formula; theory; remark; segregation energy from its most stable site in bulk Rh (negative if bound) [eV]
Zn diffusion along the Σ11 (113)[1-10] symmetric tilt grain boundary in fcc Rh; DFT-PBEsol; the same calculation in r2SCAN missed its lab check; -0.15